Computed values

Calculations on one N2 molecule on free-standing pristine graphene with rev-vdW-DF2 on r2SCAN+rVV10 geometries (remark: r2SCAN+rVV10 missed its lab check on the few such cases measured; bonds of the sheet break open; the gas bonds to the opening on its way, and may stay there; partly strain, at r2SCAN+rVV10's lattice constant) yield a ΔETS for permeation (vs. free gas) of 7.26 eV and an Ea for membrane permeation (from the physisorbed state) of 7.37 eV. Calculations on SiMe3(NMe2) adsorbed on β-Si3N4(0001) with 6.0 Cl and 6.0 NH per nm² (coverage 0.67 per nm², intact) with r2SCAN+rVV10 yield a deformation energy of the substrate of 0.00 eV, a molecular deformation energy on adsorption of 0.01 eV, an interaction energy of the strained adsorbate and surface in the distortion/interaction analysis of -0.42 eV and a dispersion component of the adsorption energy from the nonlocal correlation functional of -0.31 eV. With B3LYP-D4/C-PCM, we obtain for the first transition state in the aqueous cleavage of the Si-O bond of Si(OSi(OH)3)2(OH)-OSi(OH)3 (a cluster model of SiO2) by H3PO4 (3 further explicit waters, etchant at 1 mol/L, associative path; at this point: Si-O forms) a silicon–oxygen separation along the bond to the leaving group of 1.640 Å, an unsigned wavenumber of the imaginary mode of 118 cm⁻¹, an incipient Si–O bond length of 2.280 Å and a ∠(incoming group···central atom–leaving group) of 84 °. Calculations on a suspended 1.58 nm diameter [100]-oriented nanowire of titanium trialuminide in I4/mmm, tetragonal (D022 structure, 48 atoms per repeat, as Al36Ti12) with RPBE on rescaled r2SCAN geometries (remark: functionals differ widely on its moments) yield a highest atom-resolved magnetic moment of 0.51 μ_B, a lowest site magnetic moment (largest moment taken as positive) of -0.07 μ_B and a signed sum of atomic magnetic moments in the 48-atom cell of 1.98 μ_B.